Calculated properties

Task: estimate the DD-PBE0 on HSE06 geometries result for an Al–vacancy defect pair (Al_Mg–V_Mg) in B1 MgO (charge +1, spin 1, about C2v symmetry, nucleus: Al with 6 O at 1.91 to 2.05 Å, part of the defect, 3.58 Å from the atom with the most spin).
Answer: ²⁷Al nuclear quadrupole coupling constant (NQCC) -1.80 MHz and ∫(ρ↑ − ρ↓) dV over the atom's Voronoi cell -0.001 electrons

Task: estimate the r²SCAN+rVV10//rev-vdW-DF2 result for the reaction Sc(N(CH3)2)* → Sc* + N(CH3)2* on Sc/Si-terminated ScSi(010) (axes c < a < b) (remark: the same calculation in rev-vdW-DF2 missed its lab check; only an estimate, as no saddle converged).
Answer: energy barrier for the surface reaction from the adsorbed initial state 1.15 eV

Task: estimate the rev-vdW-DF2 result for an ordered monolayer of the alkyne C14H26 (C-H* + R-C≡CH → C-CH=CHR*, R = dodecyl) on diamond(111), with one H on each top C atom (5.21 molecules per nm², 2 per cell) (remark: this kind of calculation missed its lab check).
Answer: film thickness from the topmost atom of the uncoated substrate to the topmost atom of the monolayer, ignoring hydrogen 16.6 Å

Task: estimate the DFT-PBEsol result for interstitial O at the Σ3 (112)[1-10] symmetric tilt grain boundary in L12 Al3Sc (one solute atom per 1.64 nm²) (remark: not checked against measurements; the cut leaves faces that lie above the crystal's plain ones).
Answer: solute-induced change in the work of separation per solute atom in the Rice-Wang model, lowest-energy site on either fracture surface (negative = embrittling) -1.23 eV

Task: estimate the rev-vdW-DF2//r²SCAN+rVV10 result for the reaction PH2C(CH3)3(g) → PHC(CH3)3* + H* (dissociative adsorption) at the two atoms of one dimer (bare As and bare As) on clean InAs(001)-β2(2×4) (the dimer is a top one, 2.96 nm² cell) (remark: r2SCAN+rVV10 missed its lab check on barriers; the adsorbed state is at another site).
Answer: E_a from the adsorbed state 1.65 eV

Q: What does DFT (LDA) give for monolayer NbOCl2 in the NbOI2 structure (at +4% strain along the halogen-bridged axis with the other axis held, uniform polarization reversal at fixed lattice) (remark: not checked against measurements)?
A: The polarization switching barrier is 0.62 meV per 8-atom cell.

Task: estimate the ωB97M-V/C-PCM//B3LYP-D4 result for Si–O bond cleavage by HF in the low-k organosilicate cluster model Si(CH3)F2-OSiH3 in aqueous solution (3 further explicit waters, etchant at 1 mol/L, an alternative to the lowest path found, associative path) (remark: this method missed its lab check).
Answer: Gibbs free energy barrier at 25 °C (largest rise from the reactants or any preceding minimum) 62.4 kJ mol⁻¹

Q: What does ωB97M-V//r²SCAN+rVV10 give for the ligand transfer F* + Sn(acac)2 → acac* + SnF(acac), which hands acac to a top Mg atom (originally bonded to 5 F) on MgF2(110) (1.58 nm² cell) (remark: not checked against measurements)?
A: The energy of the lowest-energy bound state located relative to the separated reactants is -2.88 eV and the ΔE_r from the lowest-energy bound state found to the separated products is 2.28 eV.

Q: What does ωB97M-V//PBE0-D3(BJ) give for the gas-phase reaction [Ca(OMe)2]2 → 2 Ca(OMe)2 (remark: not checked against measurements)?
A: The free energy change ΔG for the reaction at 700 K, 1 bar is 107 kJ mol⁻¹.

Task: estimate the DFT-HSE06 result for O interstitial near the o-Hf0.5Zr0.5O2(100)/a-SiO2 interface (1.2 Å into the amorphous SiO2 from interface 1, bonded to 1 O + 1 Si at charge +2, bonded to 1 Hf + 1 Si at charge -2) (remark: one site in one model; the defect moves or rebonds away from this site).
Answer: net spin moment of the cell at charge +2 0.00 μB, distance from the O atom to its nearest bonded neighbour, O, charge state +2 1.429 Å and Q(O) from IAO analysis, charge state +2 -0.45 e

Q: What does RPBE on r²SCAN+rVV10 geometries give for a shorted PbZr0.5Ti0.5O3-based FeCAP (P4mm phase, (001) orientation) with Au(001) electrodes (16 cation planes thick, ending in (Zr,Ti)O2 below and PbO above, ordered alloy, fcc Au strained to fit the film, abrupt single-domain model) (remark: not checked against measurements; sensitive to the k-mesh; such voltages were far off in lab checks, mostly with the wrong sign)?
A: The (φ_n^top − φ_n^bottom)/e at zero displacement field is 0.32 V.

Task: estimate the optB88-vdW//rev-vdW-DF2 result for the reaction Si3H8* → SiH3SiH2SiH2* + H* on Si-terminated CoSi2(111) precovered with 2.7 Me-amd per nm² (1.49 nm² cell, Me-amd: N,N'-dimethylacetamidinate) (remark: the same calculation in rev-vdW-DF2 missed its lab check on clean surfaces' barriers; the layer has a lower arrangement that the search missed; the clean surface's cell may differ in width; the clean surface's value is doubtful).
Answer: transition-state energy relative to that on the clean surface, both referenced to the gas phase 0.43 eV

Task: estimate the DFT-r2SCAN result for W diffusion via vacancies in Ru2Al3 (I4/mmm, no. 139) (on Ru's site, paired with a vacancy of Ru) (remark: this method missed its lab check; an upper bound).
Answer: extrinsic diffusion activation energy (fixed vacancy concentration) 3.05 eV

Q: What does r²SCAN+rVV10 give for a shorted capacitor of polar (Pca21) Hf0.5Zr0.5O2 (001) between TaC(110) electrodes (8 cation planes thick, ordered alloy, rock-salt TaC strained to fit the film, abrupt single-domain model, polarization counted from cubic fluorite, at the interface that the polarization points toward) (remark: not checked against measurements; the film reconstructed here)?
A: The interlayer spacing between the last cation layer of the film and the first electrode layer is 2.14 Å, the rumpling of the electrode's first atomic plane is 0.46 Å, the QTAIM charge per unit area on the closer half of the electrode is 0.45 e/nm², the average Bader charge of the film's outermost O atoms is -1.34 e and the maximum height of the film's O atoms above its outermost cation plane is 0.83 Å.

Task: estimate the DFT-HSE06 result for Ta on Hf's site near the interface of amorphous HfO2 on amorphous SiO2 (0.1 Å into the amorphous HfO2 from interface 2, at a site bonded to 7 O) (remark: one site in one model; a metastable level; includes a wider rearrangement of the stack; this method missed its lab check).
Answer: 0/-1 trap level above the valence band edge of amorphous SiO2 4.43 eV and (0/-1) charge transition level below the CBM of amorphous SiO2 3.05 eV

Q: What does r²SCAN+rVV10 give for the band of the O-H stretch of weakly hydrogen-bonded OH bonded to Si (the lower in wavenumber of 2 such; one mode per cell) at the reacting site after the step Mg-O-H* + HfCl4 → Mg-O-HfCl3* + HCl (earlier: MgCp2 binds at O-H and loses Cp as CpH, then H2O replaces the grafted group's Cp with OH, releasing CpH) on α-cristobalite SiO2(101) with 4.9 single silanols per nm² (1.6 nm² cell) (remark: such values missed their lab check in r2SCAN+rVV10; the product may have lower forms)?
A: The harmonic frequency ω is 3683 cm-1 and the ν̃_harm with H replaced by ²H is 2682 cm-1.

Task: estimate the DFT-PBEsol result for Al-site Pd in w-AlN (charge -3) (remark: from a small supercell, whose images affect the defect strongly; rough, as an atom is too loosely held to be harmonic).
Answer: spring constant for stretching between palladium and the closest nitrogen atom 5.6 eV/Å², Pd–N stretching force constant for the 2nd nearest N atom 4.7 eV/Å² and Pd–N stretching force constant for the 3rd to 4th nearest N atoms 2.5 eV/Å²

Task: estimate the DFT-r2SCAN result for Si-doped GaAlAs2 (P-4m2, 1.56% of As sites substituted, 3.4×10²⁰ cm⁻³) (ordered alloy, periodic array of neutral dopants, at the undoped r2SCAN lattice, no spin-orbit coupling) (remark: the same calculation in HSE06 missed its lab check).
Answer: hole optical effective mass along c from the rigid bands of the pristine host at equal carrier density 0.465 m₀ and optical effective mass in the plane normal to c of the pure host with the Fermi level rigidly shifted to give the same hole density 0.469 m₀

Q: What does DFT-HSE06 give for oxygen vacancy (V_O) in the vicinity of the HfO2/GaN(0001) interface (3.7 Å into the amorphous HfO2 from interface 1, the Ga face, (0001), of GaN against HfO2, at a site bonded to 3 Hf, Fermi level at the VBM of GaN, against O2 molecules) (remark: one site in one model; includes a wider rearrangement of the stack; not converged with the cell's size; a lower structure may be missing; not checked against measurements)?
A: The E_form(q = +2) is -1.57 eV.

Q: What does binary-encounter-Bethe (BEB) theory on Hartree-Fock orbitals with an ωB97M-V threshold give for gaseous MgF2 (name: magnesium difluoride) (remark: this method missed its lab check; its ionization threshold is unsure)?
A: The maximum total ionisation cross section by electron impact is 4.64 Å².

Task: estimate the transition-state theory with Eckart tunneling on ωB97M-V//ωB97X-D3(BJ) result for the protonolysis reaction WH2(CH3)4(g) + H2(g) → WH3(CH3)3(g) + CH4(g) (remark: this method missed its lab check on rates).
Answer: log₁₀ reaction probability per collision (100 °C, high-pressure limit) -11.3, log₁₀ reaction probability per collision (200 °C, high-pressure limit) -9.8, log₁₀ reaction probability per collision (300 °C, high-pressure limit) -8.8 and log₁₀ reaction probability per collision (400 °C, high-pressure limit) -8.1

Task: estimate the DFT-r2SCAN result for an In atom (neighbours O at 2.08, 2.13, 2.18 and 2.24 Å; H at 1.80 Å; nearest metal Zn at 3.10 Å; 1.8 Å from the defect) at two interstitial H from a split H2 (charge 0; as one H on metal and a hydroxyl; the metals nearest to either H are In at 1.8 Å, Zn at 2.3 Å, In at 2.6 Å, In at 2.8 Å and In at 3.2 Å) in amorphous In-Zn oxide (In:Zn = 5:1) (remark: not checked against measurements; a learned potential made the glass; with the core hole its sign may differ).
Answer: initial-state In 1s core-level binding energy shift relative to the In average in the defect-free film -0.31 eV and initial-state In 1s core-level shift (CLS) from the same atom's binding energy in the pristine structure -0.64 eV

Task: estimate the DFT-r2SCAN result for H at an interstitial site in amorphous In-Ga-Sn oxide (In:Ga:Sn = 4:1:1 at. ratio) (charge -1, with H bonded to Sn at 1.72 Å, In at 2.41 Å, and 2.48 Å from the nearest O) (remark: a learned potential made the glass; this method's wavenumbers just missed their lab check).
Answer: highest harmonic vibrational frequency of H 1788 cm-1 and net atomic charge of H from Bader analysis -0.37 e

Q: What does DFT-HSE06 give for Al on Zr's site next to interstitial H in monoclinic ZrO2 (P21/c) (charge -1, spin 1/2, about C1 symmetry, nucleus: Zr with 7 O at 2.08 to 2.41 Å, with the most spin) (remark: not checked against measurements; this charge is never the stable one)?
A: The ⁹¹Zr nuclear quadrupole coupling constant (NQCC) is -32.6 MHz and the asymmetry of the EFG tensor is 0.84.